Calculated properties

| Formula | Space group | Case | Functional | Principal ¹³C hyperfine coupling constant of smallest magnitude [MHz] | Intermediate-magnitude principal value of the ¹³C hyperfine tensor [MHz] | Principal ¹³C hyperfine coupling constant of largest magnitude [MHz] | Core spin-polarisation contribution to the ¹³C Fermi contact term [MHz] |
|---|---|---|---|---|---|---|---|
| 4H-SiC | P63mc | interstitial Ir, 4H polytype, charge 0, spin 1/2, about C1 symmetry, nucleus: C with 4 Si at 1.82 to 2.06 Å and 1 Ir at 2.15 Å, 3.36 Å from the atom with the most spin | hybrid DFT (HSE06) | -4.71 | -5.52 | 13.9 | -6.67 |
| cubic C | No. 227 | Ni_C, charge -1, spin 3/2, about Td symmetry, nucleus: C with 4 C at 1.54 to 1.55 Å, 2.95 Å from the atom with the most spin, mean of 12 alike | hybrid DFT (HSE06) | 1.47 | 2.12 | 3.16 | -0.45 |